Si(100)-(2×1), with one F on each dimer atom, etch step (*Si)SiF3 + HCl(g) → *SiH + SiClF3(g) (HCl breaking the last Si-Si back bond; once the site has reacted with 2 F2), 1.18 nm² cell by HSE06-D3(BJ)//r²SCAN+rVV10 with a CCSD(T) cluster correction (remark: r2SCAN+rVV10 missed its lab check on barriers; may include the relief of strain in an etched pit) => reverse activation energy relative to the adsorbed products 3.37 eV
(2×1)-reconstructed Si0.5Ge0.5(100) surface with each dimer atom terminated by one hydrogen atom, etch step (*Si)Si(OH)3 + H2O(g) + H2O(g) → *SiH + H2O(g) + Si(OH)4(g) (H2O breaking the last Si-Si back bond, with a second H2O as the proton's relay; once the site has reacted with 2 H2O), at the Si that starts bonded to O at 1.63, O at 1.64, O at 1.65 and Si at 2.36 Å, whose 2.36 Å bond breaks, 1.22 nm² cell by rev-vdW-DF2//r²SCAN+rVV10 (remark: r2SCAN+rVV10 missed its lab check on barriers; may include the relief of strain in an etched pit; one random arrangement of the alloy) => reverse activation energy relative to the adsorbed products 1.77 eV
NH2/NH-terminated β-Si3N4(0001) (6.0 and 6.0 nm⁻², respectively), etch step (*N)2SiF2 + H2(g) → (*N)SiHF2 + *NH (H2 breaking the Si-N back bond; once the site has reacted with 1 HF; the site also has a dative bond to *NH2), 1.50 nm² cell by r²SCAN+rVV10 (remark: this method missed its lab check on barriers; other bonds change too) => energy barrier for the back reaction 1.62 eV
a Si dangling bond (backed by two Ge and one O) near the interface of HfO2/SiO2 on Si0.75Ge0.25(001) strained to Si, 0.4 Å into the Si0.75Ge0.25 from interface 4, the lower (001) face of Si0.75Ge0.25 against SiO2, total charge 0, reaction: Si• + NH3 → Si-NH2 + H by r²SCAN+rVV10 (remark: one path at one site in one model; the bonds that change differ from those named; the end was held apart, and is no minimum; the released atom ends up bonded, not free; a doubtful saddle; no saddle lies above both ends; not checked against measurements) => barrier height for the reverse reaction 0.00 eV
fluorine-terminated (0001) surface of α-quartz SiO2 (9.7 F atoms per nm²), etch step (*O)SiF3 + HF(g) + H2O(g) → *OH + H2O(g) + SiF4(g) (HF breaking the last Si-O back bond, with H2O as the proton's relay; once the site has reacted with 1 HF), 1.44 nm² cell by r²SCAN+rVV10 (remark: this method missed its lab check on barriers; a higher saddle may lie on the way; the saddle covers only a later part of the step; the saddle covers only part of the step) => reverse activation energy relative to the adsorbed products 1.33 eV
H-terminated InN(0001), reaction GaH(g) + H* → GaH2* (insertion in a surface bond) at a surface In atom, H on three top atoms in four, 1.30 nm² cell by HSE06-D3(BJ)//r²SCAN+rVV10 (remark: not checked against measurements; its electronic state is in doubt) => activation energy for the back reaction 0.03 eV
Si-centred dangling bond with O₂Si back-bonds near the interface of SiO2 grown on Si(110), 1.4 Å into the amorphous SiO2 from interface 1, total charge +1, reaction: Si-H → bare Si + H in a nearby bond by HSE (remark: one path at one site in one model; this method missed its lab check) => barrier height for the reverse reaction 0.54 eV
near-interfacial O vacancy in the Al2O3/In0.5Ga0.5As(001) heterostructure (As-terminated substrate), 5.2 Å into the amorphous Al2O3 from interface 1, the upper As-terminated (001) face of In0.5Ga0.5As against Al2O3, total charge +1, reaction: H in the O vacancy → the vacancy + H on a nearby anion by r²SCAN (remark: one path at one site in one model; the products have a lower arrangement; not checked against measurements) => barrier height for the reverse reaction 0.14 eV, energy change of the reaction (products minus reactants) 3.07 eV
an O vacancy near the interface of amorphous Al2O3 on bixbyite In2O3(001), 5.2 Å into the amorphous Al2O3 from interface 1, total charge +1, reaction: H in the O vacancy → the vacancy + H on a nearby anion by r²SCAN (remark: one path at one site in one model; may include a change elsewhere in the stack; the products have a lower arrangement; not checked against measurements) => barrier height for the reverse reaction 0.14 eV, energy change of the reaction (products minus reactants) 2.42 eV
O vacancy near the amorphous HfO2/amorphous In2O3 interface, 6.5 Å into the amorphous In2O3 from interface 1, total charge 0, reaction: the O vacancy + H2 → 2 H on its cations by HSE (remark: one path at one site in one model; an end point may not be fully relaxed; more than one step, with one saddle converged; the path dips below its end; not checked against measurements) => barrier height for the reverse reaction 0.79 eV
O vacancy near the amorphous SiO2/amorphous InGaZnO4 interface, 2.2 Å into the amorphous InGaZnO4 from interface 2, total charge +2, reaction: H in the O vacancy + H on a nearby anion → the vacancy + H2 by HISS (remark: one path at one site in one model; not checked against measurements) => barrier height for the reverse reaction 0.15 eV
normal O site near the interface of an amorphous Al2O3 film on amorphous InGaZnO4, 1.6 Å into the amorphous InGaZnO4 from interface 2, total charge +1, reaction: O-H → H on another O, sought towards the channel's middle by HSE (remark: one path at one site in one model; an end point may not be fully relaxed; may include a change elsewhere in the stack; the products have a lower arrangement; not checked against measurements) => barrier height for the reverse reaction 0.48 eV